Within PET-OMat-S (machine-learned potential), tetragonal Ir1 Mo8 [I4/mmm, no. 139] is found to have a V/N of 16 A^3/atom.
Within DFT (r2SCAN), orthorhombic Co1 P1 S1 [Pca2₁, no. 29] is found to have a strong-absorption onset (α = 10 μm⁻¹) of 1.939 eV, a reflectivity at 589 nm of 51.69 %, a n at 589 nm of 5.920, a n at 193 nm of 1.788 and a 193 nm extinction coefficient of 2.299.